RuCp2 adsorbed on bare Si0.5Ge0.5(100), with buckled dimers (p(2×2)), molecular adsorption, coverage 0.82 nm⁻² by r²SCAN+rVV10 (remark: this method missed its lab check; partly dissociated, with a bond stretched by over 18%; one random arrangement of the alloy) => adsorption energy (negative if bound) -1.94 eV
W(110)/a-SiO2/W(110) stack with 1.8 extra O atoms per nm², W atom (bonded to 1 O at 2.16 Å and 8 W at 2.63 to 3.20 Å; 3.2 Å from the defect's centre; in the electrode's outer plane) at a W vacancy (in the electrode's outer plane) in a stack by r²SCAN ΔSCF (remark: atoms' shifts narrowly missed their lab check; one small model of the interface; the stack has a lower, rebuilt form) => core-level W 4f binding-energy shift (relative to the same atom without the defect) -0.16 eV
clean nickel (111) surface, ordered monolayer of the thiol C18H38S (R-SH → RS* + ½ H2, R = octadecyl), areal density 5.5 nm⁻², 2-molecule supercell by rev-vdW-DF2 (remark: this kind of calculation missed its lab check; such tilts were far too large) => mean tilt of the tails from the surface normal 21 degrees
2×1 reconstruction of the clean Ge(001) surface, reaction SbH3(g) → SbH2* + H* (dissociative adsorption; SbH2 goes to the Ge atom and H to the Sn atom) at neighbouring atoms of two dimers in one row (bare Ge and bare Sn), 2.56 nm² surface cell by transition-state theory on rev-vdW-DF2//r²SCAN+rVV10 (remark: r2SCAN+rVV10 missed its lab check on barriers; a barrierless path may exist) => log10 of the rate of crossing the barrier in s⁻¹ (from the gas at 1 Torr, per free site, 300 °C) 3.2, log10 of the rate of crossing the barrier in s⁻¹ (from the gas at 1 Torr, per free site, 400 °C) 3.0, log10 of the rate of crossing the barrier in s⁻¹ (from the gas at 1 Torr, per free site, 500 °C) 2.9, log10 of the rate constant of crossing the barrier in s⁻¹ (from the adsorbed state, 300 °C) 8.6, log10 of the rate constant of crossing the barrier in s⁻¹ (from the adsorbed state, 400 °C) 9.1, log10 of the rate constant of crossing the barrier in s⁻¹ (from the adsorbed state, 500 °C) 9.5
amorphous In-Ga-Zn oxide (In:Ga:Zn = 10:1:1), O atom (of a hydroxyl; neighbours Ga at 1.94 Å (which has 5 O), In at 2.31 Å (4 O), In at 2.52 Å (6 O); H at 0.992 Å; 0.99 Å from the defect) at interstitial H (charge -1; as a hydroxyl; nearest metals Ga at 2.5 Å, In at 2.7 Å, In at 2.9 Å, In at 2.9 Å and In at 2.9 Å) by HSE06 ΔSCF on r²SCAN geometries (remark: a learned potential made the glass; metals trap two of the electrons, and in HSE06 such forms are almost never as stable as charge +1; without the cell's charged background, about 0.2 eV higher per unit of positive charge) => core-level O 1s binding-energy shift (relative to its element's mean in the defect-free film) 0.62 eV
Si(111) with one Cl on each top Si atom, etch step (*Si)2SiCl2 → the surface without it + SiCl2(g) (SiCl2 leaving; once the site has reacted with 1 HCl), 1.15 nm² surface cell by rev-vdW-DF2//r²SCAN+rVV10 (remark: r2SCAN+rVV10 missed its lab check on barriers; includes the strain of a crowded layer) => reverse barrier (from the adsorbed products) 0.36 eV
initially bare 4H-SiC(11-20) slab + 14.9 S nm⁻², removal of one surface atom as CS2(g), 1.07 nm² surface cell by RPBE//r²SCAN+rVV10 (remark: not checked against measurements; a rebuilt layer, which a real surface needn't reach; an upper bound) => removal energy (at the easiest site found, with any ligands taken from the surface) 1.85 eV
the reaction N(CH3)2* → CH3NCH2* + H* on Al/Cu-terminated η2-CuAl(001) (axes b < c < a) by RPBE//rev-vdW-DF2 (remark: the barrier may be too low, as DFT didn't follow the whole path) => activation barrier from the adsorbed reactant 0.82 eV
a-In-Zn-O (cation ratio In:Zn = 1:2), Zn atom (bonded to 4 O; 3.21 Å from the defect) at interstitial H (charge -1; as a hydroxyl; nearest metals Zn at 2.5 Å, In at 2.8 Å, Zn at 2.9 Å, Zn at 3.1 Å and In at 3.1 Å) by r2SCAN (remark: such values missed their lab check; a learned potential made the glass; it may ionize in a larger cell; metals trap two of the electrons, and in HSE06 such forms are almost never as stable as charge +1) => quadrupole coupling C_Q of ⁶⁷Zn -23.7 MHz, field-gradient asymmetry η 0.64
SrZrO3 (perovskite, 8 f.u. cell, 1 Zn in place of Zr, 2 La in place of Sr), lowest-energy configuration found, zero stress, space group P1, pseudocubic axes with a ≤ b ≤ c by PBEsol (remark: the same calculation in r2SCAN+rVV10 missed its lab check; the cell is polar, so this may be a frozen ferroelectric's response) => soft-mode frequency along a 116 cm-1, soft-mode frequency along b 151 cm-1, soft-mode frequency along c 207 cm-1, soft-mode share of the ionic permittivity along a 0.12, soft-mode share of the ionic permittivity along b 0.09, soft-mode share of the ionic permittivity along c 0.10
Ge(100)(2×1) with 0.5 ML OH and 0.5 ML H paired on each dimer, with OH confined to one side of the row, F atom (in F5W; bonded to W; accepting an H bond from O; one of 4 alike) of the adsorbed product of the step O-H* + WF6 → O-WF5* + HF, 0.78 nm⁻² coverage by r²SCAN+rVV10 (remark: the product may have lower forms) => bond length F-W 1.88 Å, hydrogen-bond length from H to its acceptor (accepted from O) 1.96 Å, height above the adsorbate-free surface's top heavy atom 1.6 Å
Al2O3 layer on the (0001) surface of Al0.25Ga0.75N, O atom (bonded to 3 Al at 1.76 to 2.08 Å; 2.8 Å from the defect's centre; 5.1 Å into the amorphous Al2O3 from the interface at the Ga face (0001) of Al0.25Ga0.75N) at an O vacancy (charge 0; 3.6 Å into the amorphous Al2O3 from the interface at the Ga face (0001) of Al0.25Ga0.75N) in a stack by HSE06 ΔSCF (remark: atoms' shifts narrowly missed their lab check; one small model of the interface; the glass has partly ordered) => core-level O 1s binding-energy shift (relative to the same atom without the defect) -0.40 eV
interstitial O near the interface of orthorhombic Hf0.5Zr0.5O2(100) on amorphous SiO2, 5.6 Å into the orthorhombic Hf0.5Zr0.5O2 from interface 2, bonded to 2 Hf + 1 O at charge 0, bonded to 2 Hf + 1 Zr at charge -2 by HSE06 (remark: one site in one model) => net spin moment (charge state -2) 0.00 μB, length of the O atom's shortest bond, to Hf (charge state -2) 2.064 Å, intrinsic atomic orbital (IAO) charge of the O atom (charge state -2) -0.75 e
gaseous CuCl(OH), name: chloro(hydroxo)copper by binary-encounter-Bethe (BEB) theory on G0W0 levels//ωB97X-D3(BJ) (remark: not checked against measurements) => total electron-impact ionization cross section at 12 eV 0.117 Å², total electron-impact ionization cross section at 15 eV 0.990 Å², total electron-impact ionization cross section at 20 eV 2.63 Å², total electron-impact ionization cross section at 30 eV 4.99 Å², total electron-impact ionization cross section at 50 eV 7.28 Å², total electron-impact ionization cross section at 70 eV 8.06 Å²
hydrogen interstitial (H_i) in the vicinity of the interface between HfO2/SiO2 and Si0.75Ge0.25(001) coherently strained to silicon, 1.4 Å into amorphous SiO2 from interface 1, the upper Si0.75Ge0.25(001) face against SiO2, bonded to 2 Si at charge +1 and to 1 Si at charge -1 by HSE06 (remark: one site in one model; its rebonding leaves an atom further out short of a bond; this method missed its lab check) => isotropic Si-29 hyperfine coupling of the atom with the most spin (charge state 0) -270.4 MHz
Hf-for-Si substitution near the HfO2/Si(001) interface, 1.3 Å into the Si from interface 2, the lower (001) face of Si against HfO2, at a site bonded to 4 Si by TASK (remark: one site in one model; includes a wider rearrangement of the stack; not converged with the cell's size; its depth differs with its charge) => transition level above valence band of Si (+2/0) 0.32 eV